m-ZrO2(-111) with 4.5 bridging OH nm⁻², after F substitution of 4.5 OH nm⁻² (1.33 nm² cell) was studied in rev-vdW-DF2//r²SCAN+rVV10, where its vacuum potential energy step change from the unmodified surface, relative to the deep-slab potential equals 0.84 eV.
polar Pca2₁ ZrO2 with cation-site fractions of 6.25% Y and 6.25% Nb ((001) film at 0% biaxial strain, one quasi-random Zr28Y2Nb2O64 cell, single domain, axis 1 the long one and 3 along the polarization as counted from fluorite) was studied in PBEsol (remark: not checked against measurements), where its stiffness tensor element c44 equals 79 GPa, its stiffness tensor element c55 equals 80 GPa and its stiffness tensor element c66 equals 116 GPa.
Within CCSD(T)//PBE0-D3(BJ), the gas-phase reaction MoCl(NH2)4 → Mo(NH2)4 + Cl is found to have a BDE at 298 K of 329.8 kJ mol⁻¹.
W-site Ni in free-standing 2H-WS2 single layer was studied in HSE06 (remark: such values missed their lab check), where its (−/2−) thermodynamic transition level above the valence band edge equals 2.57 eV, its (−/2−) thermodynamic transition level below the conduction band edge equals -0.21 eV and its vacuum-aligned ε(-1/-2) equals -3.54 eV.
Within r²SCAN+rVV10, WZ-ZnO(10-10) (clean surface + 8.9 H_ads per nm²) (1.34 nm² cell) is found to have a slab VBM vs. vacuum of -6.48 eV and a vacuum-aligned CBM energy of the slab of -5.07 eV.
The reaction BH2* → BH* + H* (decomposition of an adsorbed fragment; the group's H moves to a surface Si atom that is three or more bonds from its site, and its B atom bonds to a surface Ge atom that is bonded to its site) at the two atoms of one dimer (Ge-BH2 and Ge-H) on otherwise bare Si(001)-(2×1) (2.36 nm² cell) was studied in HSE06-D3(BJ)//r²SCAN+rVV10 (remark: not checked against measurements; a state with two lone dangling bonds may have a lower, spin-polarized form; the surface rearranged as it relaxed), where its reaction energy equals 0.32 eV.
Within HSE06 on r²SCAN geometries, an In atom (neighbours O at 2.05, 2.07, 2.14, 2.15 and 2.40 Å; nearest metal In at 3.35 Å; 4.3 Å from the defect) at an O vacancy (charge +1; the missing O was bonded to 2 Ga and 1 Zn; nearest metals Ga at 1.7 Å, Ga at 1.8 Å, Zn at 2.0 Å, Ga at 2.7 Å and Zn at 3.4 Å) in amorphous phase of In-Ga-Zn-O with 1:3:2 cation stoichiometry (remark: a learned potential made the glass; this form is never the stable one in HSE06) is found to have a N_s↑ − N_s↓ in the atom's PAW sphere of 0.002 electrons, an atomic p spin population (PAW sphere) of 0.001 electrons and a d-projected spin population within the atomic PAW sphere of 0.000 electrons.
the reaction MoOCl* → MoO* + Cl* on Mo(111) was studied in r²SCAN+rVV10//rev-vdW-DF2 (remark: this method puts whole depositions too far uphill), where its reaction energy E_rxn, non-interacting separate adsorbates equals 0.07 eV.
Within r²SCAN molecular dynamics, one impact of a neutral 5 eV Cl atom on clean Si(100) surface with the p(2×2) buckled-dimer reconstruction (incident along the normal, aimed at a point 0.1 Å from the highest Si atom, on a line that passes 0.10 Å from Si at the top and 1.82 Å from Si 1.4 Å below the top, slab at 0 K) (remark: one trajectory, not a mean) is found to have a final kinetic energy of the remaining atoms after 339 fs of 3.09 eV, a change in potential energy ΔU at the end of the trajectory, t = 339 fs of 0.49 eV and an E_diss (damping into the surrounding solid, end of the 339 fs run) of 1.45 eV.
Within HISS, the peroxide state of self-trapped holes (charge +2) in amorphous In-Ga oxide with cation ratio In:Ga = 1:2 (on atoms within a few Å of an O site at the top of the valence band, originally bonded to Ga at 1.87 Å, In at 2.02 Å, In at 2.05 Å) (remark: a learned potential made the glass; not checked against measurements, and a related check on crystals missed; a single hole may be bound too weakly; one site in one model) is found to have an effective U of the defect of -1.51 eV.
The bound P–vacancy pair, with the vacancy on the Ir site, in IrAl (Pm-3m, No. 221) (P next to 8 Al and 6 Ir) was studied in PBEsol on rescaled r²SCAN geometries (remark: not checked against measurements; the real crystal is probably full of vacancies, unlike this ideal one; the small cell strains the interstitial, raising its energy), where its interstitial P–vacancy binding energy without zero-point correction (positive = attractive) equals 4.03 eV and its trapping energy of interstitial phosphorus at the vacancy (positive if trapping is favourable, including r2SCAN zero-point energy) equals 4.08 eV.
Within PBE0-D3(BJ)//ωB97X-D3(BJ), the gas-phase ion-pair formation e⁻ + BMe(NH2)2 → BMe(NH2)⁺ + NH2⁻ + e⁻ (remark: not checked against measurements) is found to have a thermodynamic threshold energy at 0 K of 10.92 eV.
Sn solute at the Cu(111)∥bcc-Ta(110) CSL interface (one solute atom per 0.78 nm², matched at 14:10 surface cells, rotated by 10.2°, Ta strained by 3.1% and -2.7%) was studied in RPBE (remark: the same calculation in r2SCAN missed its lab check; an idealized interface, with no sites tried inside the Ta; the conductor would break within itself first), where its ΔW_sep per solute atom (Rice-Wang), solute on the Cu fracture surface, negative for embrittlement equals -0.68 eV.
Within PBEsol, Li2PtGa (F-43m, No. 216) (r2SCAN structure) is found to have an average carrier speed at the Fermi level of 9.54 ×10⁵ m/s.
the gas-phase reaction RuF3 + NH3 → RuF2(NH2) + HF was studied in PBE0-D3(BJ), where its transition-state imaginary wavenumber (magnitude) equals 415 cm⁻¹, its N···H separation in the TS structure for the bond undergoing scission equals 1.337 Å, its Ru···F separation in the TS structure for the bond undergoing scission equals 2.332 Å, its length of the incipient F-H bond at the first-order saddle point equals 1.098 Å and its length of the incipient Ru-N bond at the first-order saddle point equals 2.017 Å.
A top Mg atom (originally bonded to 5 Cl) carrying 1 N2H4 on MgCl2 (10-14) surface (1.56 nm² cell) was studied in r²SCAN+rVV10, where its Bader atomic charge of Mg equals 1.74 e, its net Bader charge of all ligands equals 0.01 e, its outward relaxation of the Mg atom equals 0.27 Å, its shortest bond distance from the Mg atom to the surface equals 2.44 Å and its remaining back-bond count of the Mg atom to the surface equals 5.
Within r²SCAN+rVV10 on rev-vdW-DF2 geometries, an ordered monolayer of C6H6O (R-OH → RO* + H*, R = phenyl, H* on a surface anion) on pristine Cu2O(111) (3.23 molecules per nm², 1 per cell) (remark: not checked against measurements; a non-stoichiometric surface may be more stable; includes a rearrangement of the surface) is found to have a SAM formation energy per molecule vs the unfunctionalized surface and gas-phase precursor (negative if exothermic) of -1.54 eV.
An O atom (bonded to 2 In and 1 Ga; 2.77 Å from the defect) at interstitial H (charge -1; as H on metal; nearest metals Ga at 1.8 Å, In at 1.8 Å, Zn at 2.5 Å, In at 2.8 Å and Ga at 2.8 Å) in amorphous phase of In-Ga-Zn-O with 4:2:3 cation stoichiometry was studied in LAK on r²SCAN geometries (remark: such values missed their lab check; a learned potential made the glass; usually not the lowest form at this charge), where its ¹⁷O NMR quadrupolar coupling parameter C_Q equals 6.04 MHz.
Within B3LYP-D4/C-PCM, the second intermediate in the aqueous cleavage of the Sn-O bond of Sn(OH)3-OSn(OH)3 (a cluster model of SnO2) by HO2⁻ (keeping its O-O bond) (3 further explicit waters, etchant at 1 mol/L, a path on which the metal first binds the new group; at this point: with the bond whole and a new group other than water on the metal) is found to have a Sn–O distance to the leaving group of 2.070 Å.
GaMe3 adsorbed on hydroxylated monoclinic HfO2(-111), with 2.3 terminal OH, 2.3 bridging OH and 2.3 H2O per nm² (coverage 0.76 per nm², intact) was studied in HSE06-D3//r²SCAN+rVV10 (remark: not checked against measurements; a bond of the surface opens), where its adsorption energy, negative when adsorption is favourable equals -1.11 eV.
A Ga atom (with a share of the trapped electrons; neighbours O at 1.86, 1.87 and 1.90 Å; nearest metal In at 2.57 Å; 1.85 Å from the defect) at an O vacancy holding one H (charge -1; as H on metal; the missing O was bonded to 2 In, 1 Ga and 1 Zn; nearest metals Ga at 1.9 Å, Zn at 1.9 Å, In at 2.1 Å, In at 2.3 Å and In at 3.7 Å) in amorphous phase of In-Ga-Zn-O with 3:1:2 cation stoichiometry was studied in r2SCAN (remark: a learned potential made the glass; metals trap two of the electrons, and in HSE06 such forms are almost never as stable as charge +1), where its sphere-projected s population difference for the same atom (defective minus defect-free) equals 0.07.
polar orthorhombic (Pca21) Hf0.5Zr0.5O2 with Gd on 6.25% of the cation sites and F on 3.12% of the anion sites (stress-free, one quasi-random Hf15Zr15Gd2O62F2 cell, single domain, axis 1 the long one and 3 along the polarization as counted from fluorite) was studied in HSE06 (remark: not checked against measurements), where its stiffness tensor element c11 equals 346 GPa, its stiffness tensor element c22 equals 396 GPa, its stiffness tensor element c33 equals 390 GPa, its stiffness tensor element c23 equals 130 GPa, its stiffness tensor element c13 equals 100 GPa and its stiffness tensor element c12 equals 134 GPa.
Within HSE06 on r²SCAN geometries (VASP), Ge_Sb at the (111) intrinsic stacking fault in InSb (F-43m, No. 216) (charge -1) (remark: not checked against measurements; uncertain by about 0.005 eV from the potential step across the fault) is found to have a dopant segregation energy at the site closest to the fault plane, taken from the side of the polar fault with the lower dopant energy, negative values meaning segregation is favored of 0.033 eV and a minimum segregation energy over sites near the planar fault, for the side of the polar fault on which the defect has the lower energy, negative if bound to the fault of 0.009 eV.
Within HSE06, interstitial Cl in Al7BN8 (Cm) (an ordered alloy) is found to have a minimum Cl–B interatomic distance in charge state -1 of 1.79 Å.